DFT results

| crystal | space group | system | method | remark | surface energy σ [J m-2] | experimental value |
|---|---|---|---|---|---|---|
| (100)-oriented InNaSeTe surface | C2/m, monoclinic | 12.0 Å thick | PET-OMAD-S (machine-learned potential) | - | 0.1 | - |
| (101̄0)-oriented CN₂Ti₃ surface | P3̄m1, trigonal | 5.2 Å thick | PBE | - | 3.0 | - |
| (001)-oriented Cu₂NiSn surface | Cmcm, orthorhombic | 4.3 Å thick | PBE | - | 1.0 | - |
| LaRuSi3 | I4mm | (100) surface, 6.4 Å film | r2SCAN | doubtful: it includes the strain energy of another functional's geometry | 1.3 | - |
| (100)-oriented HfO₄Sn surface | Cmmm, orthorhombic | 6.8 Å thick | PBE | - | 0.8 | - |
| MnP-type PdSi | Pnma | (100) surface, 5.6 Å film | PW91 | doubtful: it includes the strain energy of another functional's geometry | 1.4 | - |
| (100)-oriented Ir₃Li surface | Imm2, orthorhombic | 6.7 Å thick | PBEsol | - | 2.9 | - |
| InN | F-43m | (110) surface, 12.5 Å film | MACE-MPA-0 (machine-learned potential) | - | 1.3 | - |
| rock-salt CrN | Fm-3m | (110) surface, 4.3 Å film | PET-OMat-S (machine-learned potential) | not the ground state | 1.9 | - |
| (0001)-oriented hexagonal tantalum disilicide surface | - | 6.6 Å thick | SevenNet-l3i5 (machine-learned potential) | - | 1.7 | - |
| Zr2Ti2NbN5 | Immm | (010) surface, 8.8 Å film | PBEsol | - | 1.5 | - |
| (101̄0)-oriented CsTaTe₃ surface | P6₃/mmc, hexagonal | 20.7 Å thick | WC | doubtful: it includes the strain energy of another functional's geometry | 0.1 | - |
| (100)-oriented FeB-type titanium monosilicide surface | Pnma, orthorhombic | 12.9 Å thick | PET-OMAD-S (machine-learned potential) | - | 2.5 | - |
| (010)-oriented AsNb₆P₅ surface | Imm2, orthorhombic | 15.1 Å thick | PBEsol | - | 3.1 | - |
| (100)-oriented Br₄Cd₃F₂ surface | I4/mmm, tetragonal | 11.9 Å thick | PBEsol | - | 0.1 | - |
| Ti2SiGe | C2/m | (010) surface, 3.6 Å film | PBEsol | - | 1.8 | - |
| (0001)-oriented hexagonal niobium disilicide surface | - | 11.0 Å thick | PET-OMAD-S (machine-learned potential) | - | 2.1 | - |
| (010)-oriented ordered Sn₀.₅Si₀.₅O₂ surface | Cmmm, orthorhombic | 9.7 Å thick | SevenNet-l3i5 (machine-learned potential) | - | 1.2 | - |
| WMo3N4 | P-6m2 | (11-20) surface, 4.3 Å film | PET-OMat-S (machine-learned potential) | - | 2.2 | - |
| PdSeS | P21/c | (010) surface, 11.4 Å film | PBEsol | - | 0.7 | - |
| wurtzite CdO | P63mc | (10-10) surface, 15.5 Å film | PBE+D2 | doubtful: it includes the strain energy of another functional's geometry | 1.2 | CdO (Fm-3m): mean surface energy 0.5 J/m² (rough surface enthalpy from heat of dissolution of powder, heat of solution calorimetry) |
| (001)-oriented lithium scandate surface | P4₁2₁2, tetragonal | 6.6 Å thick | rSCAN | doubtful: it includes the strain energy of another functional's geometry | 1.3 | - |
| (110)-oriented half-Heusler NbRuSb surface | F4̄3m, cubic | 10.9 Å thick | SCAN | doubtful: it includes the strain energy of another functional's geometry | 2.1 | - |
| TaNb2P3 | P-6m2 | (11-20) surface, 5.0 Å film | PBE | - | 2.3 | - |